First-principles data

InPd9Nb2 (P4/mmm), substitutional cadmium on the palladium site (CdPd) (site 4 of 4), 1 in 18 by BLYP => electronic density of states near the Fermi level (within about 0.4 eV) 0.859 states/eV per atom
Pt3Co (Pm-3m), substitutional hafnium on the cobalt site (HfCo), 1 in 8 by HSEsol => electronic density of states near the Fermi level (within about 0.4 eV) 0.531 states/eV per atom, spin polarization near the Fermi level 0.89 %, total magnetization of the cell 22.95 μB, maximum local spin moment 2.495 μB
SnZrSe4 (C2/m) by HSE06+D3(BJ) => computed bandgap energy 0.00 eV
GaIn4PAs4 (Cm), (010) surface plane, 4.2 Å film by HLE16 => IP 6.50 eV
Ni9Y2Mg (R3m) by DFT (PBEsol) => C13 96.47 GPa, C33 266.1 GPa, C44 64.94 GPa, maximum local spin moment 0.217 μB, νH 0.308, longitudinal sound velocity vl (polycrystalline) 5.644 km/s
NbAgCs2S4 (Fddd) by r2SCAN+D3(BJ)+SOC (remark: doubtful: it includes the strain energy of another functional's geometry) => heat of formation -1.28 eV per atom
In2Rb2As2O (C2/m) by MACE-MPA-0 (machine-learned potential) => minimum optical phonon frequency ω_min at the Γ point (imaginary modes negative) 53.84 cm^-1
stannite ZnCu2GeSe4 (I-42m), substitutional chromium on the germanium site (CrGe), 1 in 4 by PBEsol+DMFT => highest long-lived on-site d-electron moment in the paramagnetic (PM) phase 3.199 μB, highest instantaneous on-site magnetic moment of the d electrons 3.484 μB